{"formula": "4H-SiC", "sg": "P63mc", "case": "S on C's site next to interstitial N, 4H polytype, charge -1, Cs symmetry", "xc": "HSE06 at r²SCAN's lattice", "mean distance from N to 4 Si neighbours (for the defect's N) [Å]": 1.774}